V_O–F complex near the a-SiO₂/a-InGaZnO₄ interface, 3.1 Å into the amorphous InGaZnO4 from interface 2 by HSE06 (remark: one site in one model; not checked against measurements) → E_B, positive when bound, relative to interstitial F 5.1 Å deep in amorphous InGaZnO₄, E_F = E_CBM of amorphous InGaZnO₄ 1.86 eV